Cl/Si(100)-(2×1) with Cl-Si-Si-Cl dimers, etch step Cl2(g) → Cl (on the site's neighbour Si) + Cl (on the site's own Si), with the surface's Si-Si parted (the first reaction of Cl2 near the Si-O back bond of (*O)(*Si)(*SiCl)SiCl; O inserted in one of its back bonds), 1.18 nm² cell by transition-state theory on r2SCAN+rVV10 (remark: this method missed its lab check on barriers; another bond may react more easily) -> log10 of the rate of crossing the barrier in s⁻¹ (from the gas at 1 Torr, per free site, 25 °C) -4.4, log10 of the rate of crossing the barrier in s⁻¹ (from the gas at 1 Torr, per free site, 250 °C) -1.4, log10 of the rate of crossing the barrier in s⁻¹ (from the gas at 1 Torr, per free site, 600 °C) 0.3, log10 of the rate constant of crossing the barrier in s⁻¹ (from the adsorbed state, 25 °C) 2.3, log10 of the rate constant of crossing the barrier in s⁻¹ (from the adsorbed state, 250 °C) 6.4